Q: What does HSE give for cubic perovskite CsCaF$_3$ (Pm$\bar{3}$m, #221)?
A: The calculated VBM–CBM gap is 9.37 eV.